DFT results

am-HfO$_{2}$ with a surface OH concentration of 6.7 per nm², Cl atom (in AlCl2; bonded to Al) of the adsorbed product of the step O-H* + AlCl3 → O-AlCl2* + HCl, adsorption density 0.84 nm⁻²
functional: r²SCAN ΔSCF on r²SCAN+rVV10 geometries
remark: its lab check passed, but had no case like this; one small patch, and a learned potential made the glass; the product may have lower forms
Cl 2p3/2 binding energy (referenced to the vacuum level of the adsorbate-free surface, calibrated to one measured line): 203.49 eV

β-Si3N4(0001) with 6.0 OH and 6.0 NH per nm², Cl atom (bonded to Si; accepting 2 H bonds from O) of intact adsorbed Si2Cl6, coverage 0.67 per nm²
functional: PBEsol ΔSCF on r²SCAN+rVV10 geometries
remark: its lab check passed, but had no case like this; the surface is metastable, as it has a lower form; partly dissociated, with a bond stretched by over 18%; a bond of the surface opens
Cl 2p3/2 binding energy (referenced to the vacuum level of the adsorbate-free surface, calibrated to one measured line): 203.85 eV

AlN(10$\bar{1}$0) fully covered with Al-NH$_{2}$ and N-H groups (one NH$_{2}$ per top Al, one H per top N), Cl atom (in Cl3Ti; bonded to Ti) of the adsorbed product of the step N-H* + TiCl4 → N-TiCl3* + HCl, adsorption density 1.08 nm⁻²
functional: r²SCAN ΔSCF on r²SCAN+rVV10 geometries
remark: its lab check passed, but had no case like this; the product may have lower forms
Cl 2p3/2 binding energy (referenced to the vacuum level of the adsorbate-free surface, calibrated to one measured line): 201.37 eV